First-principles data

crystal  symmetry  system  theory  electron affinity [eV]
CdZnSeTe  Cc  (010) surface, 8.6 Å film  HISS  3.53